Simulation summary

crystal & space group & system & functional & remark & result \\
\hline
bond-breaking step that turns adsorbed HfH(NH)Cl into adsorbed HfH(NH) plus chlorine adatom on Hf/N-terminated HfN(100) & - & - & rev-vdW-DF2 & this method missed its lab check & transition-state energy relative to the adsorbed reactant 0.99 eV \\
La$_{2}$O$_{3}$(0001) (hexagonal phase, clean surface) & - & surface O atom (bonded to 3 La, and to Si of the adsorbate; 0.5 Å above the adsorbate-free surface's top heavy atom) beside reacted SiH2Cl2 (split into ClH2Si (on La and O) and Cl (on La)), θ = 0.83 nm⁻² & r²SCAN ΔSCF on r²SCAN+rVV10 geometries & its lab check passed, but had no case like this; the substrate's O line converged slowly; other products may be lower & initial-state term of ΔE$_{B}$(O 1s) relative to the substrate line 1.43 eV \\
cubic Sc$_{2}$O$_{3}$ & Ia$\bar{3}$ & $\mathrm{Re_{Sc}}$, at the 8a Wyckoff position with 6 O nearest neighbours, average distance 2.12 Å & DD-RSH-CAM & - & nearest-neighbor Re-O distance (charge state +4) 1.86 Å; Re displacement from the ideal lattice site, charge state +4 0.00 Å; nearest-neighbor Re-O distance (charge state +3) 1.91 Å; Re displacement from the ideal lattice site, charge state +3 0.00 Å; nearest-neighbor Re-O distance (charge state +2) 1.94 Å; Re displacement from the ideal lattice site, charge state +2 0.00 Å \\
a-Ta$_{2}$O$_{5}$ functionalized with OH at 4.7 groups/nm² & - & intact adsorbed SiMe3(NMe2), θ = 0.79 nm⁻² & r²SCAN on r²SCAN+rVV10 geometries & one small patch, and a learned potential made the glass; the surface is metastable, as it has a lower form; at best metastable, as a reacted form is lower & vacuum-level shift upon adsorption (vs. the adsorbate-free surface) -0.26 eV \\
polar orthorhombic (Pca21) HfO$_{2}$ with Y on 12.5% of the cation sites and compensating vacancies on 3.12% of the O sites, with the dopants filling adjacent cation planes in turn, normal to the polar phase's b axis & - & Hf$_{28}$Y$_{4}$O$_{62}$ simulation cell under stress-free conditions, homogeneous 180° switching with the roles of the ferroelectric and spacer layers reversed & PBEsol & not checked against measurements & ferroelectric switching barrier 53.3 meV per formula unit; energy offset of the reversed-polarization state from the starting state, without dopant migration 34.7 meV per formula unit; switched charge density along c divided by two (P$_{s}$) 41.9 μC cm⁻² \\
amorphous phase of In-Ga-Zn-O with 5:1:6 cation stoichiometry & - & O atom (bonded to 1 In and 3 Zn at 1.90 to 2.32 Å), defect-free quenched configuration #5 & r2SCAN & such values missed their lab check; a learned potential made the glass & ¹⁷O quadrupole coupling constant (C_Q) -2.05 MHz; electric-field-gradient (EFG) asymmetry η 0.64 \\
otherwise H-covered Si(111) & - & band of the Si-H stretch of SiH bonded to three Si (one mode per cell) beside the reacting site before the step SiH2Cl2(g) → SiH2Cl* + Cl* (at two neighbouring top atoms (bare Si and bare Si)), 1.2 nm² cell & PBEsol & - & wave number (harmonic) 2089 cm^-1 \\
amorphous phase of In-Ga-Zn-O with 2:3:1 cation stoichiometry & - & Ga atom (bonded to 4 O; to 5 O without the defect; 3.93 Å from the defect) at interstitial H (charge -1; as H on metal; nearest metals In at 1.8 Å, Zn at 1.9 Å, Ga at 2.3 Å, In at 2.6 Å and In at 3.5 Å) & LAK on r²SCAN geometries & such values missed their lab check; a learned potential made the glass; usually not the lowest form at this charge; includes a lasting rearrangement of the glass & gallium-71 quadrupolar coupling C_Q 20.2 MHz \\
formation of solid MoSi$_{2}$ from MoBr$_{4}$(g) and 6 SiH$_{2}$I$_{2}$(g) with release of SiBr$_{4}$(g), 3 SiI$_{4}$(g) and 6 H$_{2}$(g) & - & - & ωB97M-V with measured sublimation enthalpies and rev-vdW-DF2's formation energy of the solid & this method missed its lab check & reaction enthalpy at 298 K -4.81 eV \\
GaP(110), otherwise clean & - & reaction C2H5* + H* → C2H6(g) (recombinative desorption) at two bonded surface atoms (Ga-C2H5 and P-H), periodic cell with a 1.25 nm² cross section & r²SCAN+rVV10 & this method missed its lab check on barriers; a higher saddle may lie on the way & barrier height ΔE‡ 1.73 eV; back-reaction barrier from the surface-bound products 1.84 eV \\
initially bare rutile SnO2(110), after adsorbing 3.1 HF per nm² & - & removal of one surface atom as SnF4(g), 1.29 nm² cell & rev-vdW-DF2//r²SCAN+rVV10 & not checked against measurements; an upper bound; sensitive to the slab's thickness & E$_{rem}$, lowest value among the sites found, any ligands sourced from the surface 7.53 eV \\
GaAs & - & $\mathrm{Ta_{Ga}}$, spin-polarized, total moment 0 μB at charge state +2 and 1 μB at charge state +1 & r2SCAN & such energies were too low in their lab check & E$_{em}$^vert (e⁻ capture, initial q = +2) 0.81 eV; Franck-Condon photoionization energy for hole release from charge +2 0.15 eV \\
second transition state for cleavage of the Si-N bond in the silicon nitride cluster model Si(NH$_{2}$)$_{2}$(OH)-NHSiH$_{3}$ by aqueous HF$_{2}$⁻ & - & 2 further explicit waters, etchant at 1 mol/L, associative path; at this point: Si-F forms & ωB97M-V/SMD//B3LYP-D4 & - & Wiberg bond order between the central Si and the leaving N 0.67; IAO atomic charge at the Si centre 1.79 e; IAO partial charge of the leaving nitrogen atom -1.20 e; forming-bond Si–F Wiberg index 0.18 \\
Ti$_{2}$CN & I4$_{1}$/amd & Bi diffusion by exchange with a vacancy, ordered-alloy cell, substitutional defect at Ti as a complex with a Ti monovacancy & PBEsol on r²SCAN geometries & the same calculation in r2SCAN missed its lab check & activation energy of diffusion at a fixed vacancy concentration 3.94 eV \\
rhombohedral AlLaO$_{3}$ & R$\bar{3}$c & $\mathrm{Au_{i}}$ & DD-RSH-CAM & a further charge may be stable; a lower state may be missing; this method missed its lab check & highest stable defect charge state 3 e \\
wurtzite Al$_{0.67}$Sc$_{0.33}$N with 2.08% Hf on the cation sublattice and 2.08% C on the anion sublattice & - & zero pressure, single Al$_{31}$Sc$_{16}$HfCN$_{47}$ SQS realization, lowest switching path found with all atoms free to move independently, 48 f.u. & r²SCAN+rVV10 & - & V/N$_{cation}$ at the transition state 23.24 Å3; axial ratio c/a at the transition state 1.467; theoretical band gap (at the transition state) 2.45 eV \\
Ti adatom on bare NiAl(110) & - & - & r²SCAN+rVV10 & this method missed its lab check on metal adatoms & ΔE$_{ads}$ from the free atom (negative = exothermic) -3.902 eV \\
gaseous 4-CF3C6H4NH2 & - & name: 4-(trifluoromethyl)aniline & binary-encounter-Bethe (BEB) theory on G0W0 levels//ωB97X-D3(BJ) & not checked against measurements & energy of the electron-impact ionisation cross-section maximum 86 eV \\
gas-phase abstraction reaction of Br atoms with Ga(C$_{2}$H$_{5}$)$_{3}$ to give Ga(CH$_{3}$CH)(C$_{2}$H$_{5}$)$_{2}$ and HBr & - & - & ωB97M-V//ωB97X-D3(BJ) & this method missed its lab check on activation energies; the saddle lies below the separated products; a lower saddle may exist & enthalpy of activation at 298 K (doublet pathway, from separated reactants) 18.2 kJ mol⁻¹ \\
alpha-quartz GeO2 & P3121 & Hf on Ge's site next to interstitial H, charge +1 & r2SCAN & such values missed their lab check & initial-state O 1s core-level binding energy shift relative to the pristine crystal for an atom 3.9 Å from the defect center 0.56 eV; initial-state Ge 2p core-level binding energy shift relative to the pristine crystal for an atom 4.3 Å from the defect center 0.75 eV \\
β-Si3N4(0001) with 6.0 NH2 and 6.0 NH per nm² & - & band of the bend of NH bonded to two Si (the lower in wavenumber of 2 such; one mode per cell) at the reacting site after the step N-H* + SiHCl3 → N-SiHCl2* + HCl, 1.5 nm² cell & rev-vdW-DF2 & not checked against measurements; the product may have lower forms & integrated IR absorption intensity per cell, polarised along the surface normal 1.5 km/mol \\
Ruddlesden-Popper Sr3Ti2O7 with 1 La for Sr and 1 Na for Sr in 2 formula units & - & lowest arrangement found, stress-free, space group P1, the ideal Ruddlesden-Popper cell's axes a ≤ b & r²SCAN+rVV10 & this method missed its lab check; the cell is polar, so this may be a frozen ferroelectric's response & Δε$_{soft}$/ε$_{ion}$ along c 0.13 \\
hydroxylated monoclinic ZrO$_{2}$($\bar{1}$11), with 4.5 bridging OH per nm² & - & reaction O-AlMe(OiPr)* + H2O → O-Al(OH)(OiPr)* + CH4 (co-reactant's ligand exchange; following O-H* + AlMe2(OiPr) → O-AlMe(OiPr)* + CH4; the grafted Al is bonded to two O of the surface), periodic cell with a 1.33 nm² cross section & rev-vdW-DF2//r²SCAN+rVV10 & not checked against measurements & overall reaction energy ΔE (isolated reactants → isolated products) -1.49 eV; energy of reaction ΔE$_{r}$ at the most favourable site studied (reactants and products both separated) -1.56 eV; energy of the adsorbed products relative to the separated reactants, prior to desorption -1.62 eV; ΔE for desorption of the volatile product 0.13 eV \\
zinc-blende InP & F-43m & In on P's site, net spin 2 μB at charge +2 and 3 μB at charge +1 & HISS & the spin is unsure; this method missed its lab check & charge-state transition level (+2/+1) referenced to the VBM 0.30 eV; charge-state transition level (+2/+1) under the CBM 1.43 eV \\
AlN & - & $\mathrm{Zn_{Al}}$–$\mathrm{Ti_{Al}}$ pair, charge -1, spin 1/2, about Cs symmetry, nucleus: Ti with 4 N at 1.90 to 2.10 Å, part of the defect and with the most spin & PBEsol on HSE06 geometries & transition-metal guests' couplings missed their lab check; the orbital term is left out, and may be large & axial component of the ⁴⁷Ti hyperfine tensor, (A∥ − a$_{iso}$)/2 13.7 MHz \\
cleavage of the In–P bond by HF in water for the InCl$_{2}$(H$_{2}$O)-PH$_{2}$ cluster model of InP & - & with 3 extra explicit water molecules and 1 M etchant, route where the new group first attaches to the metal & LC-ωPBE-D3(BJ)/SMD//B3LYP-D4 & this method missed its lab check; includes the metal's uptake of water; the metal may hold too few waters & Gibbs free energy of the first transition state (H transfer) relative to the separated reactants at 25 °C 49.4 kJ mol⁻¹; free energy of the first intermediate with respect to the isolated reactants, bond intact and no new non-aqua group on the metal, 25 °C -3.0 kJ mol⁻¹ \\
a free-standing (101) film of 6 cation layers cut from tetragonal (P42/nmc) HfO2 & - & indexed on a 3.6 × 3.6 × 5.2 Å cell, bare, doped with 1 Zr for Hf per 45 Å² cell, dopants in the outermost cation layer & r²SCAN+rVV10 & not checked against measurements; the doped film is only metastable & average bond-vector distortion on doping, cation layer 1 counted from the dopant side 0.03 Å; average bond-vector distortion on doping, cation layer 2 counted from the dopant side 0.01 Å; average bond-vector distortion on doping, cation layer 3 counted from the dopant side 0.01 Å; average bond-vector distortion on doping, cation layer 4 counted from the dopant side 0.00 Å; average bond-vector distortion on doping, cation layer 5 counted from the dopant side 0.00 Å; average bond-vector distortion on doping, cation layer 6 counted from the dopant side 0.00 Å \\
amorphous In-Zn mixed oxide with a molar In-to-Zn ratio of 2:1 & - & 17 O atoms (those within 4 Å of the defect) at an O vacancy with one H 3.1 Å away (charge -1; as H on metal; the missing O was bonded to 3 In; the metals nearest to the vacant site are In at 1.5 Å, In at 2.1 Å, In at 2.4 Å, Zn at 2.4 Å and In at 3.6 Å) & r2SCAN & not checked against measurements; a learned potential made the glass; it may ionize in a larger cell; metals trap two of the electrons, and in HSE06 such forms are almost never as stable as charge +1; includes a lasting rearrangement of the glass; without the cell's charged background, about 0.2 eV higher per unit of positive charge & average initial-state O 1s BE shift vs. the same atoms in the defect-free cell 0.04 eV \\
reaction Co(CO)$_{3}$(NO)* → Co(CO)$_{2}$(NO)* + CO* on Al/Co-terminated CoAl(110) precovered with 2.2 CH$_{3}$CH(CH$_{2}$)CH$_{3}$ per nm² & - & simulation cell of 0.91 nm² in the surface plane & harmonic transition-state theory on rev-vdW-DF2 & this method missed its lab check on clean surfaces' barriers; any barrier to entering the layer is left out; the saddle is mainly another motion than the bond's breaking; may be too fast, as any rise to the separated fragments isn't counted & log10 of the probability of reaction per impinging gas molecule at 300 °C, provided the layer does not block it 0.0 \\
gas-phase insertion Si(CH3)3(N(CH3)2) + GeH2 → CH3GeH2Si(CH3)2N(CH3)CH3 & - & - & ωB97X-D3(BJ) & - & ΔS‡ (298 K, 1 bar, singlet path, vs. separated reactants) -191.9 J/(mol K); ΔZPE‡ (singlet, relative to separated reactants) 14.4 kJ mol⁻¹ \\
the reaction SiCl4* → SiCl3* + Cl* on Co/Si-terminated CoSi(100) precovered with 20.5 Co per nm² & - & 1.17 nm² cell & harmonic transition-state theory on optB88-vdW//rev-vdW-DF2 & the same calculation in rev-vdW-DF2 missed its lab check on clean surfaces' barriers; may be too fast, as any rise to the separated fragments isn't counted; further bonds break past the saddle & log10 k$_{f}$(200 °C) in s⁻¹ 9.2; log10 k$_{f}$(300 °C) in s⁻¹ 9.7; log10 k$_{f}$(400 °C) in s⁻¹ 10.2; log10 of the reaction probability per gas-surface collision at 300 °C -0.5 \\
zinc-blende BN & - & $\mathrm{F_{N}}$, q = +2 & HSE06 (partly with r²SCAN force constants) + T-matrix & not checked against measurements; the defect's scattering is probably a little low; a charged defect's resonance can depend on the cell's size & minimum resonant phonon-scattering frequency, sharp or broad, from the phase shifts δ(ω) 6.0 THz \\